DFT results

formula  space group  method  calculated minimum direct energy gap [eV]  crystal density [g/cm^3]  energy above the convex hull of competing phases [meV per atom]  measured
pyrophanite (MnTiO3)  R-3  HSE06  3.76  4.63  -22  density = 4.605 g/cm³ (pyrophanite, ilmenite type, 298 K, X-ray diffraction)